First-principles data

At the r2SCAN meta-GGA level, Pt2FeMn (Pmmm, no. 47) (remark: not the ground state) shows a density of electronic states g(E) within roughly 0.2 eV on either side of the Fermi level of 0.518 states/eV per atom, a mean Fermi speed of 5.081 10⁵ m/s, an electron spin polarization in an energy window around EF of -44.98 % and a max. atomic spin moment ms of 4.000 Bohr magnetons.
According to r2SCAN+rVV10, 1T-TaSe2 (-1.5% biaxial strain in the (0001) plane) has a density of electronic states g(E) within roughly 0.2 eV on either side of the Fermi level of 0.473 states/eV per atom, a mean Fermi speed of 5.635 10⁵ m/s, a strain energy of 5.585 meV atom⁻¹ and an average of the two in-plane principal stresses (tension taken as positive) of -2.681 GPa.
According to DFT (PBE), L21 GaMnNi2 has a density of electronic states g(E) within roughly 0.2 eV on either side of the Fermi level of 0.686 states/eV per atom, a mean Fermi speed of 4.222 10⁵ m/s, an electron spin polarization in an energy window around EF of -32.74 % and a max. atomic spin moment ms of 3.399 Bohr magnetons. In the lab, GaMnNi2 (Fm-3m) shows an ordered moment of 3.05 μB (for Mn, 220 K, powder neutron diffraction).
According to DFT (PBEsol), cubic perovskite CrBaO3 (Pm-3m, no. 221) (remark: not the ground state) has a density of electronic states g(E) within roughly 0.2 eV on either side of the Fermi level of 0.670 states/eV per atom, an electron spin polarization in an energy window around EF of 99.09 % and a max. atomic spin moment ms of 1.633 Bohr magnetons.
At the DFT (PBEsol) level, Al3CoTaTi (Amm2, no. 38) (+0.75% biaxial strain in the (010) plane) shows a density of electronic states g(E) within roughly 0.2 eV on either side of the Fermi level of 0.455 states/eV per atom, a strain energy of 0.898 meV atom⁻¹ and an average of the two in-plane principal stresses (tension taken as positive) of 1.505 GPa.
According to r2SCAN meta-GGA, Ba2TaZrO6 (P4/mmm) (at 7.5 GPa) has a density of electronic states g(E) within roughly 0.2 eV on either side of the Fermi level of 0.184 states/eV per atom.
According to DFT (PBEsol), ordered Hf0.5Ti0.5VN2 (P2/m, no. 10) (+1% biaxial strain in the (001) plane) has a density of electronic states g(E) within roughly 0.2 eV on either side of the Fermi level of 0.526 states/eV per atom, a strain energy of 3.029 meV atom⁻¹ and an average of the two in-plane principal stresses (tension taken as positive) of 5.183 GPa.
According to rev-vdW-DF2, Ti2ZrSi2Ge (Cmmm, no. 65) (-0.75% uniaxial strain along [100]) has a density of electronic states g(E) within roughly 0.2 eV on either side of the Fermi level of 0.555 states/eV per atom, a strain energy of 0.418 meV atom⁻¹ and an applied uniaxial stress (σ > 0 for tension) of -1.097 GPa.